Computed values

Formula  Symmetry  System  Functional  Remark  Result
Al3AgIrMo3  P3m1  -  TM  doubtful: the average over energy may be far from the value at the Fermi level itself, and can even change the other way  density of states within about 0.2 eV of the Fermi level 0.554 states/eV per atom
MoWAl  I4mm  -  rev-vdW-DF2  -  density of states within about 0.2 eV of the Fermi level 0.773 states/eV per atom; mean Fermi velocity 3.518 10⁵ m/s
SnCuRh2  P4/mmm  -  HSE06  -  density of states within about 0.2 eV of the Fermi level 0.319 states/eV per atom; mean Fermi velocity 4.791 10⁵ m/s
WZrS4  P2/m  -  optB88-vdW  -  density of states within about 0.2 eV of the Fermi level 0.547 states/eV per atom
MoNi3  Pmmm  -  LDA  -  density of states within about 0.2 eV of the Fermi level 1.051 states/eV per atom; mean Fermi velocity 2.902 10⁵ m/s
TiW2HfSi4  Pm  -  r2SCAN+SOC  -  density of states within about 0.2 eV of the Fermi level 0.289 states/eV per atom
CaAg3Ga2  Cmmm  -2% biaxial strain in the (001) plane  r²SCAN  -  density of states within about 0.2 eV of the Fermi level 0.306 states/eV per atom; mean in-plane stress, positive in tension -3.119 GPa
SnGeSi  C2/m  (100) biaxial strain, ε = -1.6%  BEEF-vdW  -  density of states within about 0.2 eV of the Fermi level 0.033 states/eV per atom; energy relative to the unstrained cell 5.503 meV/atom; mean in-plane stress, positive in tension -2.062 GPa